Simulation summary

- BiInY₆O₂ (space group Fm3̄m), -0.5% uniaxial strain along [110]: TASK density of states within about 0.2 eV of the Fermi energy 0.845 states/eV per atom
- CaPt2BP (space group I4mm): LDA density of states within about 0.2 eV of the Fermi energy 0.442 states/eV per atom
- Co₅SbTe₂ (space group I4/mmm): SOGGA density of states within about 0.2 eV of the Fermi energy 1.472 states/eV per atom
- W₂TiTa (space group Fm3̄m): r2SCAN density of states within about 0.2 eV of the Fermi energy 1.134 states/eV per atom, mean magnitude of the group velocity on the Fermi surface 5.540 10⁵ m/s, Hill shear modulus 61.61 GPa, E_VRH 169.5 GPa, second-order elastic constant C11 308.1 GPa, second-order elastic constant C12 186.1 GPa
- Ni₂Al₃ (space group Immm), -2% biaxial strain in the (100) plane: r2SCAN density of states within about 0.2 eV of the Fermi energy 0.404 states/eV per atom, strain-induced change in total energy 8.601 meV atom⁻¹, avg. in-plane stress (+ = tension) -5.406 GPa
- W₃Ge₅As (space group C2): LDA density of states within about 0.2 eV of the Fermi energy 0.327 states/eV per atom
- TiMoNi (space group I4mm): LDA density of states within about 0.2 eV of the Fermi energy 0.973 states/eV per atom, mean magnitude of the group velocity on the Fermi surface 2.690 10⁵ m/s
- GaB3As4 (space group R3m), at 10 GPa: MN15-L density of states within about 0.2 eV of the Fermi energy 0.066 states/eV per atom
- Pd5GaP (space group P4/mmm): r2SCAN+rVV10+SOC density of states within about 0.2 eV of the Fermi energy 0.119 states/eV per atom
- Au₃RhV₄ (space group I4/mmm): optPBE-vdW density of states within about 0.2 eV of the Fermi energy 1.016 states/eV per atom
- Ni₂GeSb (space group P6̄m2): WC (remark: doubtful) density of states within about 0.2 eV of the Fermi energy 0.515 states/eV per atom
- IrRu₂W (space group Ama2): OFR2 density of states within about 0.2 eV of the Fermi energy 0.636 states/eV per atom